Simulation summary

a-Si₃N₄ with 4.3 NH₂/nm² and 4.3 NH/nm², reaction N-H* + SiH2(NEt2)2 → N-SiH(NEt2)2* + H2 (SiH2(NEt2)2 = bis(diethylamino)silane), 2.33 nm² supercell, gas pressure 10 Pa
functional: transition-state theory on optB88-vdW//r2SCAN+rVV10
remark: r2SCAN+rVV10 missed its lab check on sticking probabilities; its edge-sharing tetrahedra may be unusually reactive; one patch of a glass that a learned potential made; the slab has a lower form; with estimated vibrations
log10 of the net rate per site in s⁻¹, ignoring competing reactions (150 °C): -8.0
log10 of the net rate per site in s⁻¹, ignoring competing reactions (250 °C): -7.0
log10 of the net rate per site in s⁻¹, ignoring competing reactions (350 °C): -6.3
log10 of the net rate per site in s⁻¹, ignoring competing reactions (450 °C): -5.8